Computed values

Task: estimate the transition-state theory on rev-vdW-DF2//r2SCAN+rVV10 result for the reaction AlCl3(g) → AlCl2* + Cl* (dissociative adsorption) at the two atoms of one dimer (bare Si and bare Si) on otherwise hydrogen-terminated Si(001)-2×1 surface (2.36 nm² supercell) (remark: r2SCAN+rVV10 missed its lab check on barriers; the saddle may be that of another motion).
Answer: base-10 logarithm of the forward reaction rate constant (s⁻¹) from the adsorbed complex at 400 °C 11.4, base-10 logarithm of the forward reaction rate constant (s⁻¹) from the adsorbed complex at 600 °C 11.7, base-10 logarithm of the forward reaction rate constant (s⁻¹) from the adsorbed complex at 800 °C 11.9 and base-10 logarithm of the forward reaction rate constant (s⁻¹) from the adsorbed complex at 1000 °C 12.0

Q: What does HSE06 on r2SCAN geometries give for a Zn atom (neighbours O at 1.99, 1.99 and 2.00 Å; H at 1.78 Å; nearest metal In at 3.10 Å; 1.78 Å from the defect) at an O vacancy holding one H (charge +1; as H on metal; the missing O was bonded to 1 In and 3 Zn; nearest metals In at 2.0 Å, Zn at 2.1 Å, Zn at 2.2 Å, Zn at 2.7 Å and Zn at 3.2 Å) in amorphous InGaZnO_x (In/Ga/Zn molar ratio 3/1/1) (remark: such values missed their lab check; a learned potential made the glass)?
A: The ⁶⁷Zn quadrupolar coupling constant C_Q is 21.8 MHz and the electric-field-gradient (EFG) asymmetry η is 0.61.